DFT results

[LAK on r2SCAN geometries] low-density amorphous InGaZnO4 (5.24 g/cm³), Zn atom (bonded to 5 O; 3.09 Å from the defect) at interstitial H (charge -1; as a hydroxyl; nearest metals Zn at 2.7 Å, In at 2.8 Å, Ga at 2.8 Å, In at 3.0 Å and Zn at 3.1 Å) (remark: such values missed their lab check; a learned potential made the glass; metals trap two of the electrons, and in HSE06 such forms are almost never as stable as charge +1; includes a lasting rearrangement of the glass): quadrupole coupling C_Q of ⁶⁷Zn = 22.7 MHz
[optB88-vdW//r2SCAN+rVV10] amorphous SiO2 with 4.1 OH per nm², reaction Ru(tmm)(CO)3 → Ru(tmm)(CO)2* + CO (Ru(tmm)(CO)3 = tricarbonyl(trimethylenemethane)ruthenium), 1.45 nm² cell (remark: r2SCAN+rVV10 missed its lab check on barriers; one patch of a glass that a learned potential made; the adsorbed and transition states count from slightly different forms of the surface; the saddle may be that of another motion; the slab has a lower form): activation barrier (from the adsorbed state) = 1.77 eV
[HISS] monoclinic HfO2 in P21/c, Os on Hf's site, net spin 2 μB at charge 0 and 1 μB at charge -1 (remark: such values missed their lab check): emission width at 0 K (electron capture at charge 0) = 0.55 eV